crystal  case  functional  remark  result
gaseous Ta(NtBu)(NEt2)  name: (tert-butylimido)(diethylamido)tantalum  G0W0@ωB97X-D3(BJ)//ωB97X-D3(BJ)  not checked against measurements  binding energy of occupied level 1 (counted from the highest, with levels of like energy grouped) 6.1 eV; binding energy of occupied level 2 (counted from the highest, with levels of like energy grouped) 9.0 eV; binding energy of occupied level 3 (counted from the highest, with levels of like energy grouped) 9.2 eV; binding energy of occupied level 4 (counted from the highest, with levels of like energy grouped) 11.5 eV; binding energy of occupied level 5 (counted from the highest, with levels of like energy grouped) 11.9 eV; binding energy of occupied level 6 (counted from the highest, with levels of like energy grouped) 12.2 eV
P42/nmc-phase ZrO2 (tetragonal)  clamped to the polar phase's (011) plane at -3% biaxial strain, in its own lowest orientation  HSE06 on r2SCAN+rVV10 geometries  the same calculation in r2SCAN+rVV10 missed its lab check  energy relative to the polar Pca21 film -16.0 meV per formula unit